Computed values

barium tin sulfide BaSn<sub>3</sub>S<sub>4</sub> (Cmmm); PET-OMat-S (machine-learned potential); compression modulus: 49 GPa